Simulation summary

When bismuth-site lead in monoclinic bismuth(III) bromide (space group C2/m) (1-in-8 replacement) is calculated with rev-vdW-DF2 (remark: doubtful: the moment doesn't fit the electron count, so bands are partly filled on this k-mesh), the net spin magnetization integrated over the cell is 0.847 μ_B and the maximum atom-resolved spin moment is 0.124 μ_B.